Computed values

AgSbO$_{2}$ (space group C2/m) by AM05 -> formation energy -0.71 eV per atom
AgVP$_{2}$ (space group R-3m) by TPSS (remark: doubtful: it includes the strain energy of another functional's geometry) -> formation energy -0.17 eV per atom
AgBiMn$_{2}$O$_{6}$ (space group Cmmm) by PBE+U -> formation energy -1.44 eV per atom
MnPd$_{2}$Sb (space group Pm-3m) by PET-OMat-S (machine-learned potential) -> formation energy -0.28 eV per atom
SnO$_{2}$ (space group P6$_{2}$22) by PBE+D3(BJ) -> formation energy -1.05 eV per atom; vs experiment: SnO2 (cassiterite, P42/mnm): formation enthalpy = -581 kJ/mol (298 K)
B2NP (space group P-6m2) by DFT-LDA -> formation energy 0.05 eV per atom
In$_{2}$GaAlAs$_{4}$ (space group Cm) by r2SCAN meta-GGA -> formation energy -0.46 eV per atom
Ta$_{2}$NbP$_{3}$ (space group P-3m1) by DFT (PBEsol) -> formation energy -0.57 eV per atom
SrPbHf$_{2}$O$_{6}$ (space group Pmm2) by rSCAN (remark: doubtful: it includes the strain energy of another functional's geometry) -> formation energy -3.30 eV per atom
Hf2WMo2C5 (space group R-3m) by PET-OMat-S (machine-learned potential) -> formation energy -0.33 eV per atom
SnSi2 (space group I4/mmm) by PET-OMAD-S (machine-learned potential) -> formation energy 0.31 eV per atom
Mg$_{2}$MoAs$_{2}$F (space group P-6m2) by r2SCAN meta-GGA (remark: doubtful: it includes the strain energy of another functional's geometry) -> formation energy -0.98 eV per atom